Compound & System & Method & Remark & Fermi level above the 4H-SiC VBM at which charge states +1 and 0 have equal formation energy [eV] & +1/0 defect level measured down from the conduction-band bottom of 4H-SiC [eV] & E(+1/0) − E$_V$, with E$_V$ of amorphous SiO$_2$ [eV] & E$_c$ − E(+1/0), amorphous SiO$_2$ [eV] \\
\hline
near-interfacial C_i defect in the SiO$_2$-on-4H-SiC(1$\bar{1}$00) structure & 0.6 Å into amorphous SiO$_2$ from interface 2, bonded to 1 O + 1 Si at charge +2 and to 3 Si at charge -2 & hybrid DFT (HSE06) & one site in one model; this method missed its lab check & 0.73 & 2.41 & 3.21 & 4.26 \\